Simulation summary

According to r²SCAN with HSE06 band edges, a Li interstitial defect in cristobalite-type boron phosphate (I-4, tetragonal) (under the most favorable growth conditions for the defect) (remark: further charges may be stable) has a formation energy with Fermi level at valence band top (charge +1) of -3.94 eV.
At the r²SCAN+rVV10 with HSE06 band edges level, N incorporated on the S sublattice in hexagonal tungsten disulfide (WS2) (P-6m2, hexagonal) (Wyckoff position 2h (1/3, 2/3, 0.08), at the chemical potential limit that most favours the defect) (remark: further charges may be stable) shows a formation energy with Fermi level at valence band top (charge 0) of 1.47 eV and a formation energy with Fermi level at valence band top (charge -1) of 1.75 eV.